{"compound": "V on Nb's site in amorphous Ni60Nb40", "system": "mean over sites", "method": "r²SCAN", "remark": "this method missed its lab check; a learned potential made the glass; only 2 sites gave a value; sites were chosen for an easy hop of the host's atom", "activation energy of the vacancy hop relative to that of Nb itself (difference in barriers minus vacancy binding) [eV]": 0.10}